Calculated properties

GaAlNAs (space group R3m, #160), Sn_{Al}, 1/7 substitution / GGA-PBE / DOS within ~0.4 eV of E_F: 0.101 states/eV per atom
ordered Mg0.625Hg0.375 (space group P6_3/mcm, #193), neutral Hg_{Mg} (8-fold site), 32-atom supercell / PBE+D3(BJ) / DOS within ~0.4 eV of E_F: 0.282 states/eV per atom
ZrWAl6 (space group C2/m, #12), biaxial ε_∥ = +1% on (001) ≡ {101}_tet / GGA-PBEsol / DOS within ~0.4 eV of E_F: 0.327 states/eV per atom
ScInGe2Sb2Te8 (space group R3m, #160) / LDA / DOS within ~0.4 eV of E_F: 0.243 states/eV per atom
Ti2C (space group Fd-3m, #227) / GGA-PBEsol / DOS within ~0.4 eV of E_F: 0.550 states/eV per atom
ordered NiSi0.25Ge0.75 (space group Pm, #6) / r2SCAN+SOC / DOS within ~0.4 eV of E_F: 0.306 states/eV per atom
GeSi3C (space group P1, #1), B_{C} (next to 3 Ge and 1 Si), 1/6 substitution / GFN1-xTB (tight binding) / DOS within ~0.4 eV of E_F: 0.117 states/eV per atom
Ru3RhAl4 (space group Im-3m) / WC / DOS within ~0.4 eV of E_F: 0.654 states/eV per atom
A15 Nb3Al / TPSS / DOS within ~0.4 eV of E_F: 1.286 states/eV per atom
NbW2MoSe8 (space group Imm2, #44), P_{Se} (site 1 of 4), with 6.25% phosphorus / PBE+D3(BJ) (remark: doubtful) / DOS within ~0.4 eV of E_F: 0.370 states/eV per atom
VTi3Si4 (space group Pmmm, #47), neutral Si_{V}, 32-atom supercell / r²SCAN / DOS within ~0.4 eV of E_F: 0.570 states/eV per atom
HfZr2N3 (space group P-3m1, #164) / vdW-DF-cx / DOS within ~0.4 eV of E_F: 0.308 states/eV per atom
HfSiTe (space group P4/nmm, #129) / LDA / DOS within ~0.4 eV of E_F: 0.233 states/eV per atom
ordered Ta0.6Nb0.4 (space group C2/m, #12), Mo_{Ta} (site 2 of 2), 1/15 substitution / LDA / DOS within ~0.4 eV of E_F: 1.219 states/eV per atom
WO2 (space group Cmcm, #63), neutral v_{W}, 24-atom supercell / GGA-PBE / DOS within ~0.4 eV of E_F: 0.839 states/eV per atom
ZrRuP (space group P31m, #157), Cu_{Ru}, 1/9 substitution / r²SCAN / DOS within ~0.4 eV of E_F: 0.462 states/eV per atom
beta-TiCl3, neutral C_{i}, 24-atom supercell / r2SCAN+rVV10 / DOS within ~0.4 eV of E_F: 0.281 states/eV per atom / total magnetization of the cell: 0.000 μ_B / largest atomic spin magnetic moment: 0.002 μ_B
HfRh3 (space group Pm-3m, #221), neutral H_{i}, 32-atom supercell / GGA-PBE / DOS within ~0.4 eV of E_F: 0.856 states/eV per atom
Ta3Pb (space group Pm-3n, #223), Zr_{Ta}, 1/24 substitution / GGA-PBEsol (remark: doubtful) / DOS within ~0.4 eV of E_F: 0.927 states/eV per atom
Pd2PtCo3O6 (space group C2/m) / r²SCAN / DOS within ~0.4 eV of E_F: 0.135 states/eV per atom
RhAl3 (space group Pm-3m) / WC / DOS within ~0.4 eV of E_F: 0.308 states/eV per atom
NbMoCo4 (space group F-43m), Ta substituting for Nb, 1 in 4 / r²SCAN / DOS within ~0.4 eV of E_F: 1.594 states/eV per atom
In3NAs2 (space group P3m1, #156) / LDA / DOS within ~0.4 eV of E_F: 0.133 states/eV per atom
SrCu2As2 (space group P-3m1, #164), S_{As}, with 16.7% sulfur / LDA / DOS within ~0.4 eV of E_F: 0.608 states/eV per atom